First-principles data

With r2SCAN meta-GGA, we obtain for Rh5Pt2 in I4/mmm a compression modulus of 280 GPa.